DFT results

With LAK on r2SCAN geometries, we obtain for an O atom (bonded to 1 In, 1 Ga and 1 Zn at 1.80 to 2.10 Å) in amorphous InGaZnO4 (defect-free, quenched sample 8) (remark: such values missed their lab check; a learned potential made the glass) a quadrupole coupling C_Q of ¹⁷O of 4.96 MHz.